Relaxed structures from a DFT study of C substituting for Si at the coincidence interface of Pnma NiSi(010) with Ta-terminated WC-type TaN(0001)

They can include metastable forms and reference structures, such as a clean host or a free molecule. Learned potentials proposed many of the starting structures, and made any amorphous part.

A periodic cell (CN57Ni72Si71Ta76), relaxed in r2SCAN with the first 58 atoms held:
277
Lattice="5.1101 5.5699 0 -15.3303 11.1397 0 -0.7997 1.3897 23.2833" pbc="T T T"
Ni -5.706 10.782 0.133
Si 3.203 4.311 0.188
Ni 1.537 6.147 0.25
Si -11.714 9.911 0.244
Ni -13.407 11.469 0.21
Si -9.02 13.521 0.212
Ni -1.057 0.913 0.331
Si 0.641 2.353 0.281
Si -1.726 4.547 0.31
Si -9.802 7.371 0.289
Si -7.123 8.72 0.261
Ni -8.191 11.133 0.304
Ni -10.764 12.067 0.304
Ni -5.947 6.6 0.428
Ni -0.877 6.773 0.406
Si -4.217 8.342 0.368
Si -1.801 9.191 0.352
Ni -3.2 11.145 0.428
Ni -3.438 6.082 0.469
Si 0.846 8.458 0.471
N -1.903 2.437 19.924
N 2.139 5.364 19.903
N 0.242 7.666 19.917
N -12.416 11.509 19.925
N -9.488 11.824 19.906
N -6.497 12.125 19.926
N -14.309 13.854 19.919
N -11.359 14.149 19.904
N -8.415 14.457 19.9
N -10.294 16.795 19.917
N -3.801 4.75 19.964
N -0.84 5.051 19.951
N -5.695 7.109 19.98
N -2.747 7.384 19.996
N -10.554 9.184 19.959
N -7.588 9.476 19.951
N -4.634 9.766 19.971
N -1.7 10.045 20.001
N -3.565 12.411 19.983
Ta 1.862 7.042 21.324
Ta -7.904 11.197 21.326
Ta -9.766 13.466 21.331
Ta -0.34 1.745 21.382
Ta 0.819 4.392 21.363
Ta -4.139 6.348 21.449
Ta -1.116 6.737 21.421
Ta -5.986 8.781 21.414
Ta -0.087 9.301 21.376
Ta -4.951 11.445 21.409
Ta -12.706 13.131 21.354
Ta -6.839 13.784 21.362
Ta -11.604 15.769 21.408
Ta -8.736 16.132 21.385
Ta -2.147 4.115 21.474
Ta -7.13 6.185 21.466
Ta -8.928 8.512 21.467
Ta -3.072 9.076 21.471
Ta -10.824 10.837 21.452
Si -7.083 12.44 1.786
Si -12.5 12.713 1.828
Ni -10.794 14.223 1.752
Si -9.949 16.375 1.756
Ni -0.772 3.143 1.946
Ni 1.785 3.716 1.899
Si 0.149 5.34 1.939
Si -9.838 10.742 1.91
Ni -8.211 14.829 1.853
Si 2.624 7.206 1.959
Ni -10.753 8.616 1.976
Si -4.968 5.368 2.099
Si -7.439 6.946 2.128
Ni -5.734 8.578 2.13
Ni -3.24 3.883 2.151
Si -2.337 7.129 2.171
Ni -0.641 8.682 2.225
Ni -8.208 9.195 2.194
Si -4.821 10.76 2.178
Ni -3.166 9.279 2.261
Ni -0.744 0.937 3.466
Si 3.501 4.315 3.459
Ni -13.482 11.402 3.509
Ni -10.883 12.097 3.48
Si -9.192 13.597 3.497
Si 0.938 2.447 3.558
Ni 1.814 5.862 3.636
Si -11.781 9.903 3.559
Ni -8.314 11.402 3.59
Si -1.578 4.38 3.722
Si -9.25 7.952 3.718
Ni -3.295 5.857 3.824
Ni -0.715 6.548 3.771
Si 0.971 8.068 3.798
Si -6.661 9.833 3.797
Ni -5.814 12.035 3.759
Ni -5.845 6.507 3.883
Si -4.183 8.028 3.862
Si -1.57 9.902 3.881
Ni -3.279 11.36 3.859
Si -12.509 12.688 5.148
Ni -10.839 14.206 5.141
Ni 1.959 3.727 5.231
Si -9.971 10.807 5.189
Ni -8.284 14.872 5.218
Si -9.981 16.394 5.162
Ni -0.584 3.055 5.284
Si 2.866 7.108 5.272
Ni -10.857 8.614 5.279
Si -7.446 12.68 5.274
Ni -3.148 3.742 5.438
Si 0.293 5.249 5.357
Ni -8.311 9.268 5.354
Si -4.864 5.237 5.523
Si -7.445 7.084 5.517
Si -2.296 7.111 5.473
Ni -0.608 8.626 5.515
Ni -3.187 9.263 5.537
Si -4.888 10.748 5.462
Ni -5.754 8.588 5.552
Ni -13.466 11.442 6.812
Ni -10.944 12.082 6.843
Si -9.274 13.59 6.833
Ni -0.642 0.924 6.912
Ni 1.949 5.833 6.946
Si -11.761 9.927 6.895
Ni -8.444 11.389 6.917
Si -11.738 15.425 6.892
Si 1.008 2.479 6.955
Si -1.466 4.346 7.008
Si -9.338 8.002 7.022
Ni -5.886 12.069 7.012
Ni -3.214 5.803 7.124
Ni -0.613 6.516 7.066
Si 1.074 8.023 7.124
Si -6.809 9.862 7.14
Ni -5.841 6.487 7.212
Si -4.143 8.003 7.242
Si -1.592 9.853 7.236
Ni -3.306 11.356 7.156
Ni -8.223 14.881 8.358
Si -12.452 12.607 8.544
Si -7.527 12.698 8.526
Ni -10.775 14.155 8.485
Si -9.862 16.342 8.543
Ni 2.05 3.67 8.585
Si 2.998 7.017 8.628
Si -9.979 10.959 8.63
Ni -0.48 3.188 8.66
Ni -2.997 3.716 8.716
Si 0.522 5.343 8.747
Si -2.194 7.01 8.739
Ni -10.965 8.667 8.663
Ni -8.463 9.222 8.674
Si -4.965 10.871 8.736
Si -4.803 5.197 8.828
Si -7.537 7.108 8.837
Ni -5.84 8.616 8.802
Ni -0.491 8.565 8.813
Ni -3.215 9.275 8.902
Ni -3.21 5.628 10.437
Ni -5.873 6.527 10.434
Si -12.286 9.964 10.384
Ni -10.887 12.236 10.351
Si 0.896 2.937 10.539
Si -1.129 4.669 10.521
Ni 2.333 5.482 10.456
Si -9.86 7.63 10.503
Ni -6.558 11.9 10.516
Ni -13.412 12.002 10.523
Si -11.813 14.456 10.489
Ni 0.153 6.635 10.589
Si -4.239 7.951 10.59
Si -7.389 9.692 10.614
Si -1.487 9.992 10.612
Ni -3.236 11.51 10.57
Si -8.671 12.739 10.596
Si -10.702 17.085 10.595
Ni -1.748 2.38 10.65
Si 1.15 8.743 10.672
Ni -9.938 9.846 10.678
Ni -5.083 9.966 10.745
Ni -2.026 7.841 10.777
C -8.402 14.472 11.352
Ta 0.698 4.436 12.693
Ta 1.792 7.004 12.716
Ta -8.856 8.511 12.75
Ta -3.082 9.16 12.749
Ta -13.823 10.53 12.717
Ta -10.842 10.912 12.737
Ta -7.879 11.148 12.731
Ta -12.743 13.223 12.708
Ta -9.798 13.542 12.733
Ta -6.764 13.803 12.664
Ta -11.688 15.858 12.743
Ta -0.331 1.781 12.767
Ta -2.313 4.08 12.767
Ta -7.047 6.117 12.78
Ta -4.112 6.43 12.775
Ta -1.202 6.644 12.781
Ta -5.983 8.747 12.759
Ta -0.133 9.34 12.778
Ta -4.925 11.467 12.759
N -1.953 2.42 14.198
N 1.012 2.746 14.191
N -3.866 4.768 14.235
N -0.9 5.047 14.218
N 2.075 5.375 14.189
N -8.658 6.835 14.225
N -5.705 7.111 14.24
N -2.78 7.421 14.214
N 0.174 7.679 14.202
N -10.54 9.203 14.163
N -7.564 9.481 14.21
N -4.662 9.775 14.214
N -1.709 10.055 14.242
N -12.449 11.534 14.172
N -9.484 11.841 14.189
N -6.512 12.137 14.176
N -11.377 14.18 14.19
N -8.387 14.46 14.184
N -10.288 16.808 14.188
Ta -0.34 1.752 15.62
Ta -2.235 4.083 15.64
Ta 0.731 4.388 15.613
Ta -1.163 6.723 15.645
Ta 1.803 7.023 15.617
Ta -8.941 8.502 15.63
Ta -5.989 8.789 15.649
Ta -10.828 10.848 15.61
Ta -7.865 11.146 15.613
Ta -4.91 11.434 15.639
Ta -12.713 13.19 15.608
Ta -9.752 13.486 15.611
Ta -6.784 13.783 15.601
Ta -11.638 15.827 15.614
Ta -8.676 16.125 15.608
Ta -7.069 6.148 15.664
Ta -4.115 6.433 15.659
Ta -3.041 9.075 15.654
Ta -0.085 9.36 15.65
N -11.36 14.163 17.048
N -8.397 14.46 17.044
N -1.945 2.432 17.065
N -3.836 4.769 17.095
N -0.875 5.063 17.078
N 2.086 5.361 17.051
N -5.715 7.119 17.105
N -2.763 7.411 17.102
N 0.197 7.703 17.078
N -10.551 9.185 17.059
N -7.594 9.475 17.075
N -4.637 9.764 17.093
N -1.686 10.049 17.107
N -12.432 11.522 17.051
N -9.475 11.817 17.051
N -6.515 12.119 17.059
N -3.559 12.409 17.093
N -14.317 13.87 17.053
N -10.282 16.798 17.055
Ta -0.331 1.749 18.499
Ta -2.212 4.087 18.535
Ta 0.748 4.383 18.502
Ta -1.142 6.72 18.532
Ta 1.826 7.021 18.492
Ta -8.939 8.499 18.535
Ta -5.983 8.782 18.54
Ta -0.067 9.358 18.532
Ta -10.825 10.836 18.512
Ta -7.864 11.134 18.495
Ta -4.906 11.427 18.53
Ta -12.707 13.18 18.489
Ta -9.751 13.478 18.48
Ta -6.787 13.778 18.5
Ta -11.629 15.819 18.497
Ta -8.671 16.114 18.497
Ta -7.061 6.142 18.559
Ta -4.101 6.427 18.555
Ta -3.026 9.068 18.559

A periodic cell (CN57Ni72Si71Ta76), relaxed in r2SCAN with the first 58 atoms held:
277
Lattice="5.1101 5.5699 0 -15.3303 11.1397 0 -0.7997 1.3897 23.2833" pbc="T T T"
Ni -5.706 10.782 0.133
Si 3.203 4.311 0.188
Ni 1.537 6.147 0.25
Si -11.714 9.911 0.244
Ni -13.407 11.469 0.21
Si -9.02 13.521 0.212
Ni -1.057 0.913 0.331
Si 0.641 2.353 0.281
Si -1.726 4.547 0.31
Si -9.802 7.371 0.289
Si -7.123 8.72 0.261
Ni -8.191 11.133 0.304
Ni -10.764 12.067 0.304
Ni -5.947 6.6 0.428
Ni -0.877 6.773 0.406
Si -4.217 8.342 0.368
Si -1.801 9.191 0.352
Ni -3.2 11.145 0.428
Ni -3.438 6.082 0.469
Si 0.846 8.458 0.471
N -1.903 2.437 19.924
N 2.139 5.364 19.903
N 0.242 7.666 19.917
N -12.416 11.509 19.925
N -9.488 11.824 19.906
N -6.497 12.125 19.926
N -14.309 13.854 19.919
N -11.359 14.149 19.904
N -8.415 14.457 19.9
N -10.294 16.795 19.917
N -3.801 4.75 19.964
N -0.84 5.051 19.951
N -5.695 7.109 19.98
N -2.747 7.384 19.996
N -10.554 9.184 19.959
N -7.588 9.476 19.951
N -4.634 9.766 19.971
N -1.7 10.045 20.001
N -3.565 12.411 19.983
Ta 1.862 7.042 21.324
Ta -7.904 11.197 21.326
Ta -9.766 13.466 21.331
Ta -0.34 1.745 21.382
Ta 0.819 4.392 21.363
Ta -4.139 6.348 21.449
Ta -1.116 6.737 21.421
Ta -5.986 8.781 21.414
Ta -0.087 9.301 21.376
Ta -4.951 11.445 21.409
Ta -12.706 13.131 21.354
Ta -6.839 13.784 21.362
Ta -11.604 15.769 21.408
Ta -8.736 16.132 21.385
Ta -2.147 4.115 21.474
Ta -7.13 6.185 21.466
Ta -8.928 8.512 21.467
Ta -3.072 9.076 21.471
Ta -10.824 10.837 21.452
Ni -10.791 14.215 1.745
Si -7.123 12.444 1.818
Si -12.491 12.699 1.834
Si -9.943 16.364 1.75
Ni -0.767 3.141 1.946
Ni 1.791 3.705 1.896
Si 0.153 5.337 1.931
Si -9.836 10.74 1.919
Ni -8.207 14.812 1.867
Si 2.629 7.212 1.952
Ni -10.76 8.61 1.972
Ni -3.243 3.891 2.146
Si -4.977 5.377 2.108
Si -7.445 6.935 2.142
Ni -5.745 8.579 2.139
Si -2.341 7.144 2.166
Ni -0.647 8.695 2.227
Ni -8.22 9.181 2.203
Si -4.838 10.767 2.189
Ni -3.178 9.288 2.263
Ni -0.738 0.926 3.456
Si 0.956 2.421 3.544
Si 3.507 4.3 3.452
Ni -13.471 11.379 3.513
Ni -10.885 12.075 3.502
Si -9.197 13.578 3.504
Ni 1.818 5.856 3.612
Si -11.768 9.875 3.584
Ni -8.336 11.388 3.639
Si -1.571 4.404 3.698
Si -9.281 7.952 3.738
Ni -3.296 5.871 3.811
Ni -0.716 6.561 3.761
Si 0.965 8.075 3.785
Si -6.685 9.826 3.813
Ni -5.837 12.031 3.776
Ni -5.852 6.511 3.901
Si -4.189 8.041 3.877
Si -1.584 9.904 3.899
Ni -3.299 11.354 3.882
Si -9.973 16.364 5.135
Ni -0.576 3.063 5.234
Ni 1.966 3.709 5.209
Si 2.859 7.121 5.226
Si -9.995 10.796 5.241
Si -12.501 12.657 5.169
Ni -10.834 14.182 5.152
Ni -8.291 14.848 5.226
Si 0.309 5.249 5.327
Ni -10.878 8.599 5.347
Si -7.455 12.663 5.328
Ni -3.125 3.76 5.402
Ni -8.338 9.248 5.387
Si -4.841 5.237 5.527
Si -7.465 7.068 5.538
Si -2.293 7.113 5.477
Ni -0.602 8.634 5.522
Si -4.929 10.753 5.5
Ni -5.783 8.586 5.558
Ni -3.204 9.261 5.567
Ni -0.653 0.944 6.806
Ni -13.468 11.406 6.837
Si 0.99 2.487 6.92
Ni 1.962 5.842 6.923
Ni -10.956 12.065 6.914
Si -9.299 13.613 6.893
Si -11.759 15.402 6.876
Si -1.431 4.362 6.973
Ni -0.582 6.522 7.03
Si -11.792 9.858 6.991
Ni -8.468 11.385 6.955
Si -9.359 7.949 7.063
Si 1.151 8.018 7.06
Ni -5.941 12.034 7.116
Ni -3.174 5.82 7.165
Ni -5.838 6.451 7.2
Si -4.174 7.954 7.212
Si -6.853 9.812 7.194
Ni -3.319 11.321 7.162
Si -1.58 9.814 7.298
Si -9.995 16.417 8.44
Ni -8.312 14.905 8.536
Ni -0.446 3.225 8.646
Ni 2.023 3.7 8.568
Si 3.067 7.037 8.598
Si -10.008 10.819 8.626
Si -12.53 12.629 8.56
Si -7.647 12.697 8.638
Ni -10.825 14.189 8.604
Ni -2.924 3.738 8.692
Si 0.52 5.378 8.723
Ni -0.3 8.504 8.721
Si -4.767 5.145 8.813
Si -2.125 7.101 8.79
Ni -10.995 8.565 8.822
Ni -8.448 9.076 8.755
Ni -3.311 9.243 8.777
Si -4.971 10.851 8.786
Si -7.469 6.971 8.878
Ni -5.857 8.539 8.854
Ni -13.636 11.448 10.161
Ni 2.264 5.646 10.405
Ni -3.183 5.73 10.426
Ni -11.096 12.106 10.354
Si 0.892 2.538 10.457
Si -1.158 4.703 10.475
Ni -5.772 6.241 10.546
Ni 0.019 6.689 10.509
Si -9.607 7.533 10.516
Si -12.047 9.902 10.52
Ni -3.105 11.225 10.487
Ni -6.455 11.951 10.518
Si -12.066 14.585 10.499
Si -9.466 14.714 10.489
Ni -1.684 2.455 10.639
Si 4.515 5.969 10.595
Si -4.178 7.887 10.578
Si 1.215 8.639 10.609
Si -8.814 12.132 10.648
Ni -1.859 8.345 10.666
Si -7.334 9.668 10.653
Ni -9.73 9.872 10.72
Ni -5.078 9.9 10.771
C -1.683 10.176 11.31
Ta 0.697 4.426 12.633
Ta -12.742 13.183 12.624
Ta -2.33 4.1 12.73
Ta -1.23 6.686 12.717
Ta 1.774 7.006 12.691
Ta -0.172 9.407 12.697
Ta -13.81 10.533 12.687
Ta -9.756 13.475 12.721
Ta -6.716 13.802 12.661
Ta -11.668 15.84 12.734
Ta -0.362 1.772 12.785
Ta -7.09 6.151 12.832
Ta -4.14 6.436 12.809
Ta -8.855 8.537 12.816
Ta -5.983 8.749 12.794
Ta -3.104 9.161 12.759
Ta -10.816 10.906 12.767
Ta -7.835 11.167 12.794
Ta -4.906 11.487 12.773
N 2.069 5.369 14.147
N -1.959 2.424 14.178
N 1.007 2.741 14.161
N -3.873 4.776 14.223
N -0.901 5.066 14.159
N -2.786 7.431 14.215
N 0.16 7.7 14.157
N -10.524 9.196 14.194
N -4.656 9.778 14.24
N -1.711 10.069 14.243
N -12.437 11.516 14.158
N -9.449 11.823 14.214
N -6.484 12.131 14.212
N -11.377 14.157 14.15
N -8.37 14.462 14.155
N -10.284 16.798 14.183
N -8.664 6.849 14.265
N -5.709 7.116 14.275
N -7.545 9.481 14.257
Ta -0.342 1.75 15.612
Ta -2.233 4.087 15.616
Ta 0.73 4.386 15.578
Ta -1.159 6.728 15.613
Ta 1.8 7.024 15.593
Ta -0.082 9.36 15.629
Ta -10.823 10.847 15.622
Ta -7.855 11.147 15.644
Ta -12.713 13.185 15.581
Ta -9.745 13.485 15.602
Ta -6.781 13.785 15.606
Ta -11.64 15.819 15.598
Ta -8.674 16.119 15.595
Ta -7.065 6.151 15.688
Ta -4.112 6.434 15.666
Ta -8.935 8.504 15.664
Ta -5.982 8.79 15.675
Ta -3.038 9.077 15.663
Ta -4.904 11.435 15.658
N -1.948 2.433 17.05
N 2.085 5.36 17.032
N -12.435 11.525 17.043
N -14.316 13.871 17.036
N -11.362 14.16 17.032
N -8.397 14.462 17.041
N -10.283 16.795 17.043
N -3.832 4.764 17.087
N -0.874 5.065 17.056
N -5.708 7.118 17.121
N -2.756 7.409 17.102
N 0.199 7.701 17.059
N -10.552 9.187 17.071
N -7.588 9.477 17.098
N -4.63 9.764 17.109
N -1.68 10.047 17.111
N -9.476 11.822 17.058
N -6.51 12.124 17.074
N -3.556 12.409 17.113
Ta -0.331 1.749 18.491
Ta -2.209 4.086 18.524
Ta 0.749 4.382 18.489
Ta -1.139 6.718 18.522
Ta 1.827 7.019 18.482
Ta -8.939 8.5 18.547
Ta -5.98 8.782 18.55
Ta -0.062 9.354 18.526
Ta -10.827 10.839 18.516
Ta -7.864 11.137 18.506
Ta -4.904 11.428 18.54
Ta -12.708 13.181 18.48
Ta -9.752 13.481 18.478
Ta -6.789 13.781 18.505
Ta -11.63 15.819 18.488
Ta -8.672 16.115 18.492
Ta -7.058 6.14 18.567
Ta -4.096 6.424 18.556
Ta -3.022 9.066 18.562

A periodic cell (CN57Ni72Si71Ta76), relaxed in r2SCAN with the first 58 atoms held:
277
Lattice="5.1101 5.5699 0 -15.3303 11.1397 0 -0.7997 1.3897 23.2833" pbc="T T T"
Ni -5.706 10.782 0.133
Si 3.203 4.311 0.188
Ni 1.537 6.147 0.25
Si -11.714 9.911 0.244
Ni -13.407 11.469 0.21
Si -9.02 13.521 0.212
Ni -1.057 0.913 0.331
Si 0.641 2.353 0.281
Si -1.726 4.547 0.31
Si -9.802 7.371 0.289
Si -7.123 8.72 0.261
Ni -8.191 11.133 0.304
Ni -10.764 12.067 0.304
Ni -5.947 6.6 0.428
Ni -0.877 6.773 0.406
Si -4.217 8.342 0.368
Si -1.801 9.191 0.352
Ni -3.2 11.145 0.428
Ni -3.438 6.082 0.469
Si 0.846 8.458 0.471
N -1.903 2.437 19.924
N 2.139 5.364 19.903
N 0.242 7.666 19.917
N -12.416 11.509 19.925
N -9.488 11.824 19.906
N -6.497 12.125 19.926
N -14.309 13.854 19.919
N -11.359 14.149 19.904
N -8.415 14.457 19.9
N -10.294 16.795 19.917
N -3.801 4.75 19.964
N -0.84 5.051 19.951
N -5.695 7.109 19.98
N -2.747 7.384 19.996
N -10.554 9.184 19.959
N -7.588 9.476 19.951
N -4.634 9.766 19.971
N -1.7 10.045 20.001
N -3.565 12.411 19.983
Ta 1.862 7.042 21.324
Ta -7.904 11.197 21.326
Ta -9.766 13.466 21.331
Ta -0.34 1.745 21.382
Ta 0.819 4.392 21.363
Ta -4.139 6.348 21.449
Ta -1.116 6.737 21.421
Ta -5.986 8.781 21.414
Ta -0.087 9.301 21.376
Ta -4.951 11.445 21.409
Ta -12.706 13.131 21.354
Ta -6.839 13.784 21.362
Ta -11.604 15.769 21.408
Ta -8.736 16.132 21.385
Ta -2.147 4.115 21.474
Ta -7.13 6.185 21.466
Ta -8.928 8.512 21.467
Ta -3.072 9.076 21.471
Ta -10.824 10.837 21.452
Ni -10.802 14.225 1.749
Si -7.146 12.469 1.822
Si -12.505 12.713 1.829
Si -9.955 16.377 1.757
Ni -0.777 3.15 1.947
Ni 1.779 3.718 1.898
Si 0.143 5.344 1.933
Si -9.843 10.759 1.927
Ni -8.218 14.828 1.864
Si 2.618 7.219 1.952
Ni -10.765 8.624 1.975
Ni -3.252 3.904 2.143
Si -4.978 5.395 2.112
Si -7.448 6.965 2.13
Ni -5.747 8.616 2.132
Si -2.361 7.166 2.156
Ni -0.657 8.711 2.226
Ni -8.214 9.214 2.209
Si -4.843 10.802 2.19
Ni -3.188 9.313 2.263
Ni -0.761 0.946 3.458
Si 3.486 4.32 3.456
Ni -13.494 11.407 3.513
Ni -10.906 12.108 3.498
Si -9.216 13.608 3.51
Si 0.926 2.448 3.553
Ni 1.795 5.874 3.621
Si -11.788 9.909 3.574
Ni -8.345 11.423 3.643
Si -1.598 4.42 3.7
Ni -0.737 6.58 3.748
Si -9.289 7.993 3.736
Ni -3.312 5.898 3.812
Si 0.953 8.09 3.78
Si -6.679 9.863 3.82
Ni -5.844 12.073 3.77
Ni -5.863 6.554 3.892
Si -4.208 8.078 3.877
Si -1.595 9.948 3.876
Ni -3.306 11.402 3.871
Si -10.005 16.402 5.145
Ni 1.929 3.742 5.218
Si 2.821 7.151 5.239
Si -10.022 10.847 5.238
Si -12.533 12.692 5.167
Ni -10.863 14.218 5.161
Ni -8.316 14.889 5.224
Ni -0.616 3.093 5.25
Si 0.263 5.281 5.339
Ni -10.897 8.649 5.336
Si -7.465 12.709 5.327
Ni -3.167 3.777 5.413
Ni -8.354 9.312 5.365
Si -4.87 5.276 5.515
Si -7.467 7.134 5.523
Si -2.316 7.162 5.46
Ni -0.624 8.665 5.488
Ni -3.215 9.316 5.547
Si -4.928 10.822 5.507
Ni -5.776 8.645 5.59
Ni -0.7 0.977 6.829
Ni -13.509 11.446 6.845
Si 0.955 2.512 6.925
Ni 1.909 5.87 6.918
Ni -10.99 12.124 6.904
Si -9.32 13.664 6.896
Si -11.797 15.441 6.885
Si -1.491 4.384 6.989
Si -9.374 8.023 7.045
Si -11.827 9.921 6.966
Ni -8.495 11.45 6.951
Ni -3.214 5.854 7.115
Ni -0.641 6.572 7.058
Si 1.029 8.075 7.106
Si -6.875 9.922 7.146
Ni -5.944 12.1 7.134
Ni -5.83 6.529 7.198
Si -1.583 9.924 7.196
Ni -3.324 11.406 7.155
Si -4.118 8.046 7.275
Ni -8.338 14.956 8.549
Si -10.029 16.453 8.463
Ni -0.502 3.231 8.641
Ni 1.981 3.721 8.568
Si 2.966 7.088 8.584
Si -10.048 10.903 8.618
Si -12.562 12.653 8.581
Si -7.647 12.75 8.646
Ni -10.856 14.217 8.602
Ni -3.042 3.748 8.671
Si 0.463 5.396 8.707
Ni -5.875 8.652 8.679
Ni -8.479 9.195 8.707
Si -2.172 7.014 8.793
Si -7.481 7.098 8.846
Ni -11.027 8.665 8.781
Ni -0.55 8.694 8.83
Ni -3.114 9.357 8.847
Si -4.933 10.825 8.777
Si -4.789 5.314 8.861
Ni -13.675 11.494 10.202
Ni 2.158 5.663 10.395
Ni -11.093 12.159 10.364
Si 0.834 2.604 10.469
Si -1.06 4.649 10.527
Ni -3.153 5.524 10.462
Ni -0.125 6.767 10.482
Si -9.739 7.689 10.466
Si -12.056 9.961 10.519
Ni -6.377 11.861 10.501
Si -12.111 14.611 10.493
Si -9.508 14.724 10.496
Ni -1.776 2.455 10.629
Si 4.418 5.986 10.574
Ni -5.678 6.756 10.574
Si 1.142 8.748 10.646
Si -7.259 9.667 10.598
Si -1.474 10.019 10.629
Ni -3.206 11.506 10.563
Si -8.772 12.164 10.641
Ni -4.916 9.697 10.727
Ni -9.709 9.955 10.702
Ni -2.485 7.838 10.813
C -4.369 8.008 11.311
Ta -12.731 13.168 12.623
Ta -6.696 13.782 12.646
Ta 0.712 4.394 12.656
Ta 1.774 6.99 12.686
Ta -13.785 10.511 12.695
Ta -4.896 11.453 12.746
Ta -9.74 13.465 12.725
Ta -11.659 15.823 12.726
Ta -0.355 1.745 12.77
Ta -2.291 4.074 12.761
Ta -7.028 6.114 12.793
Ta -4.079 6.423 12.78
Ta -1.203 6.652 12.758
Ta -8.823 8.496 12.769
Ta -5.979 8.752 12.793
Ta -3.059 9.167 12.791
Ta -0.112 9.335 12.772
Ta -10.803 10.9 12.767
Ta -7.827 11.142 12.779
N -1.95 2.402 14.182
N 1.018 2.723 14.162
N -3.85 4.751 14.237
N -0.883 5.035 14.194
N 2.084 5.351 14.155
N -8.642 6.822 14.227
N -5.682 7.108 14.247
N -2.769 7.418 14.222
N 0.185 7.669 14.192
N -10.507 9.175 14.174
N -7.543 9.465 14.239
N -4.639 9.767 14.235
N -12.423 11.503 14.16
N -9.433 11.809 14.209
N -6.47 12.116 14.193
N -11.362 14.143 14.151
N -8.353 14.445 14.157
N -10.27 16.782 14.177
N -1.685 10.053 14.256
Ta -0.329 1.733 15.61
Ta -2.221 4.07 15.632
Ta 0.743 4.37 15.589
Ta -1.146 6.709 15.635
Ta 1.815 7.005 15.601
Ta -8.924 8.489 15.643
Ta -0.069 9.347 15.65
Ta -10.809 10.832 15.617
Ta -7.843 11.134 15.634
Ta -4.891 11.424 15.647
Ta -12.701 13.172 15.58
Ta -9.733 13.472 15.601
Ta -6.767 13.772 15.596
Ta -11.627 15.805 15.596
Ta -8.66 16.106 15.595
Ta -7.05 6.14 15.673
Ta -4.098 6.421 15.664
Ta -5.972 8.781 15.667
Ta -3.023 9.068 15.669
N 2.096 5.348 17.038
N -12.425 11.514 17.042
N -14.306 13.858 17.039
N -11.353 14.15 17.032
N -8.386 14.452 17.039
N -10.273 16.785 17.043
N -1.938 2.42 17.056
N -3.824 4.758 17.094
N -0.864 5.053 17.07
N -5.702 7.112 17.112
N -2.75 7.401 17.105
N 0.208 7.691 17.073
N -10.541 9.176 17.064
N -7.581 9.467 17.087
N -4.623 9.758 17.103
N -1.672 10.043 17.114
N -9.466 11.811 17.055
N -6.501 12.115 17.066
N -3.547 12.401 17.101
Ta -0.325 1.742 18.492
Ta -2.205 4.081 18.53
Ta 0.754 4.376 18.493
Ta -1.135 6.713 18.529
Ta 1.832 7.013 18.486
Ta -8.934 8.495 18.54
Ta -5.977 8.778 18.546
Ta -0.059 9.351 18.532
Ta -10.821 10.833 18.513
Ta -7.859 11.131 18.501
Ta -4.9 11.424 18.535
Ta -12.702 13.175 18.48
Ta -9.747 13.475 18.477
Ta -6.783 13.775 18.501
Ta -11.624 15.813 18.488
Ta -8.666 16.109 18.491
Ta -7.054 6.138 18.563
Ta -4.093 6.421 18.556
Ta -3.019 9.063 18.564
